Formula  System  Functional  Remark  (+3/+2) charge transition level above the a-ZrO$_{2}$ VBM [eV]
H-decorated O vacancy near the interface of amorphous ZrO$_{2}$ on amorphous Al$_{2}$O$_{3}$  within non-crystalline ZrO$_{2}$, 5.4 Å from interface no. 1  r2SCAN  one site in one model; a metastable level in HSE06; the glass itself may hold the carrier; the passivant doesn't stay bonded at the defect; includes a wider rearrangement of the stack; the same calculation in HSE06 missed its lab check  3.20